Calculated properties

Crystal; Symmetry; Functional; r2SCAN λep at a hole doping of 0.1 h⁺/atom; Logarithmic average frequency of the Eliashberg function α²F(ω) from r2SCAN with 0.1 doped holes per atom [meV]; r2SCAN superconducting transition temperature from anisotropic theory with 0.1 holes per atom [K]; r2SCAN Tc for p-type doping of 0.1 holes per atom [K]
AgCuGeSe₃; Cc; DFT (r2SCAN); 0.33; 9.2; 0.1; 0.1